Computed values

Compound & Symmetry & Functional & Result & observed \\
\hline
MgZrF6 & P312 & r²SCAN & density ρ 3.61 g/cm3; energy relative to competing phases 18 meV/atom; atomisation energy per atom 5.52 eV per atom & - \\
W$_{4}$O$_{5}$(PO$_{4}$)$_{4}$ & P1 & r2SCAN+U & density ρ 5.14 g/cm3; energy relative to competing phases 60 meV/atom & - \\
NaHoSnGeTe$_{4}$ & P2/m & r2SCAN+rVV10 & density ρ 6.05 g/cm3; energy relative to competing phases 19 meV/atom & - \\
L10 iron platinum & P4/mmm & r²SCAN & density ρ 14.99 g/cm3; energy relative to competing phases -49 meV/atom; atomisation energy per atom 5.50 eV per atom; N(E$_{F}$) 0.62 per eV per atom & FePt (tetraferroplatinum, tetragonal, P4/mmm): density = 15.16 g/cm³ \\
Na$_{2}$LiNbO$_{4}$ & P2/c & r²SCAN & density ρ 3.96 g/cm3; energy relative to competing phases 8 meV/atom; atomisation energy per atom 5.18 eV per atom & - \\
HfOTe & P4/nmm & r²SCAN & density ρ 8.77 g/cm3; atomisation energy per atom 6.18 eV per atom & - \\
GaSnBi & I4mm & r2SCAN+rVV10 & density ρ 8.68 g/cm3; energy relative to competing phases 185 meV/atom; atomisation energy per atom 2.83 eV per atom; N(E$_{F}$) 0.43 per eV per atom & - \\
Sc$_{6}$TiNb$_{5}$O$_{24}$ & P$\bar{1}$ & r²SCAN & density ρ 4.63 g/cm3; energy relative to competing phases 37 meV/atom; atomisation energy per atom 6.90 eV per atom & - \\
Ni(NO$_{3}$)$_{2}$ (nickel nitrate) & P$\bar{1}$ & r2SCAN+U+rVV10 & density ρ 2.86 g/cm3; energy relative to competing phases 64 meV/atom & - \\
BPH & P$\bar{3}$m1 & r²SCAN & density ρ 2.00 g/cm3; energy relative to competing phases 71 meV/atom; atomisation energy per atom 4.23 eV per atom & - \\
In$_{4}$Se$_{5}$S & I$\bar{4}$m2 & r²SCAN & density ρ 5.38 g/cm3; energy relative to competing phases 16 meV/atom; atomisation energy per atom 3.21 eV per atom & - \\
SnTeO$_{4}$F$_{2}$ & Pbcn & r2SCAN+rVV10 & density ρ 5.85 g/cm3; energy relative to competing phases 31 meV/atom; atomisation energy per atom 4.06 eV per atom & - \\
Ba$_{2}$Sr$_{2}$ZrW$_{3}$O$_{6}$N$_{6}$ & Amm2 & r2SCAN+rVV10 & density ρ 7.73 g/cm3; energy relative to competing phases 39 meV/atom; atomisation energy per atom 6.39 eV per atom & - \\
BiCuS & P1 & r²SCAN & density ρ 7.06 g/cm3; energy relative to competing phases 75 meV/atom; atomisation energy per atom 3.21 eV per atom & - \\
Al4CO4 & Cc & r²SCAN & density ρ 2.87 g/cm3; energy relative to competing phases 21 meV/atom; atomisation energy per atom 6.19 eV per atom & - \\
TiPd$_{4}$Zn$_{3}$ & P2$_{1}$ & r²SCAN & density ρ 9.63 g/cm3; energy relative to competing phases 104 meV/atom; atomisation energy per atom 3.70 eV per atom; N(E$_{F}$) 0.46 per eV per atom & - \\